Simulation summary

[r²SCAN+rVV10] tetragonal N2 Ti1 Zn1 (I4̄2d, no. 122), neutral antisite Ti on the Zn sublattice (TiZn), pure-element reservoirs, 40-atom supercell: energy of formation = -1.42 eV
[r²SCAN] CrPt7 (Fm-3m), Mn substituting for Cr, 1 in 4: a-axis length = 7.853 Å, average distance from the dopant site to its 12 nearest neighbors = 2.783 Å, lattice volume change on a per-atom basis = 0.099 %
[HSE06] monoclinic Cl6 K2 Pu1(110) slab (C2/m, no. 12), film 17.6 angstroms in thickness: ionization energy = 7.92 eV
[PET-OMat-S+D3(BJ) (machine-learned potential)] tetragonal Mg1 P4 Si2 Zn1 (I4̄, no. 82), In at the Mg position (InMg), 1 of 5 replaced: substitution energy = 0.94 eV
[LDA] tetragonal I4 Se1 Tl2(101) slab (I4/mmm, no. 139), film 5.9 angstroms in thickness: ionization energy = 5.47 eV
[r²SCAN] orthorhombic Ge4 Ni1 Pt5 (Amm2, no. 38): a-axis length = 7.436 Å, lattice constant b = 3.482 Å, lattice parameter c = 12.12 Å
[PBEsol+DMFT] orthorhombic Ca1 Mn1 Se3 Sr1 (Cmcm, no. 63), Ag at the Mn position (AgMn), 1 of 6 replaced (remark: not the ground state): long-time d-shell moment in the paramagnet (maximum over sites) = 4.701 Bohr magnetons, max. d-shell μ_inst = 4.734 Bohr magnetons
[HSE06] NiAs-type NbS (P6₃/mmc, no. 194) (remark: doubtful: it includes the strain energy of another functional's geometry): formation energy per atom = -1.07 eV/atom
[PBEsol] cubic B1 Ca2 Rh6(111) slab (Fm3̄m, no. 225), film 9.3 angstroms in thickness: density of states within about 0.2 eV of the Fermi energy = 0.739 states/eV per atom
[OFR2] orthorhombic Ge1 Sn1 Te2(100) slab (Fdd2, no. 43), film 19.4 angstroms in thickness: ionization energy = 4.47 eV
[MACE-MPA-0 (machine-learned potential)] monoclinic Ba2 H1 O6 Os1 (Cm, no. 8), neutral O vacancy defect (VO) (site 5 of 5), pure-element reservoirs, 30-atom supercell (remark: not the ground state): energy of formation = 2.05 eV
[PBEsol] tetragonal Nb1 Sn1 Y1 (P4/nmm, no. 129), neutral Sn vacancy defect (VSn), supercell size: 24 atoms: density of states within about 0.4 eV of the Fermi energy = 0.947 states/eV per atom
[r²SCAN] Ti3Nb3GeSi2 (P-62m), (10-10) surface, 11.8 Å film: average nearest-neighbor distance ⟨dNN⟩ = 2.592 Å, film thickness t from the outermost nuclear positions = 10.34 Å, closest atom–atom distance = 2.528 Å
[PBEsol] Cd3ZnS3Se (Cm): volume per atom = 24.1 Å³/atom
[r²SCAN+rVV10] tetragonal O5 Sr2 Ti2 (P4/mmm, no. 123): density of states within about 0.4 eV of the Fermi energy = 0.320 states/eV per atom
[PBEsol] Mg3LaY2Ag3 (Amm2): volume per atom = 23.5 Å³/atom